First-principles data

PBEsol run on single Fe adatom on clean InAs(110) (remark: the same calculation in r2SCAN+rVV10 missed its lab check on barriers; the adatom is metastable, as it's lower once it enters or rearranges the surface; it may sink or react before it hops; it lies within the top layers, so is no ordinary adatom; functionals disagree on its spin) finished: activation energy for adatom hopping along the easiest direction = 0.329 eV
harmonic transition-state theory on optB88-vdW//rev-vdW-DF2 run on reaction Rh(CH2CHCHCH2)(Cp)* → Rh(Cp)* + CH2CHCHCH2* on Rh(111) precovered with 1.9 (Cp) per nm², in-plane cell area 1.57 nm² (remark: the same calculation in rev-vdW-DF2 missed its lab check on clean surfaces' barriers; an adsorbate's ring lies on the surface, and has nearly left its metal; an adsorbed state may be short-lived; the barrier may be too high, as the path starts above the reactants' lowest state; DFT didn't follow the whole path; may be too fast, as any rise to the separated fragments isn't counted) finished: log10 of the forward rate coefficient in s⁻¹ at 200 °C = -0.9, log10 of the forward rate coefficient in s⁻¹ at 300 °C = 1.4, log10 of the forward rate coefficient in s⁻¹ at 400 °C = 3.0
HSE06 on r²SCAN geometries run on AlN (aluminum nitride) (space group No. 186), interstitial Li at the threading screw (c-type) dislocation, b = [0001], line direction [0001], lowest-energy core found, one defect every 10.0 Å along the line (remark: the same calculation in r2SCAN missed its lab check in Si; the core shifts or is rebuilt, so it depends on the defects' spacing) finished: defect–dislocation binding energy at EF = EV + 1.8 eV, positive for attraction = 2.78 eV, defect–dislocation binding energy at EF = EV + 3.94 eV, positive for attraction = 4.19 eV
r²SCAN+rVV10 run on W(CO)6/Si0.5Ge0.5(100) adsorption system, clean p(2×2) substrate with buckled dimers, molecular adsorption, coverage 0.82 nm⁻² (remark: one random arrangement of the alloy) finished: shortest nonbonded O···Si distance between adsorbate O and surface Si = 3.22 Å